Simulation summary

monoclinic ZrO2 in P2_1/c, no. 14, Ta_Zr-Cl_O, charge +1, spin 1/2, on the O site with 3 Zr at a mean 2.09 Å, about C1 symmetry, nucleus: Zr with 7 O at 2.05 to 2.26 Å, 3.49 Å from the atom with the most spin by PBEsol on HSE06 geometries -> atomic spin population (Voronoi partitioning) 0.014 electrons